wurtzite GaN (P63mc), Pb on Ga's site, charge +1, atom: Ga with 4 N at 1.93 to 1.96 Å, 3.3 Å from the defect by r²SCAN → ground-state Bader charge of Ga 1.62 e, Δq$_{Bader}$(Ga) relative to the pristine bulk 0.01 e